Calculations on Cu8Al (I4/mmm) with LDA yield a density of states within about 0.2 eV of the Fermi energy of 0.316 states/eV per atom.